Calculated properties

compound	case	theory	remark	change in vacuum level on surface modification, aligned to the potential in the slab interior [eV]
initially bare InP(110), after adsorbing 8.2 HCl per nm²	1.47 nm² cell	RPBE//r²SCAN+rVV10	a rebuilt layer, which a real surface needn't reach; r2SCAN+rVV10 missed its lab check on level shifts	0.23
GaAs(110) slab, initially bare, with Br surface coverage of 5.9 atoms per square nanometre	simulation cell with a 1.35 nm² cross-section parallel to the surface	RPBE//r²SCAN+rVV10	a rebuilt layer, which a real surface needn't reach; r2SCAN+rVV10 missed its lab check on level shifts	1.12
HF-covered fluorinated anatase TiO2(001) (4.7 terminal F and 4.7 adsorbed HF per nm²)	simulation cell with a 1.28 nm² cross-section parallel to the surface	HSE06//r²SCAN+rVV10	a rebuilt layer, which a real surface needn't reach	-0.70
initially bare Si(111), with adatoms and rest atoms (2×2), after adsorbing 5.2 Cl per nm²	1.53 nm² cell	rev-vdW-DF2//r²SCAN+rVV10	a rebuilt layer, which a real surface needn't reach; r2SCAN+rVV10 missed its lab check on level shifts	0.66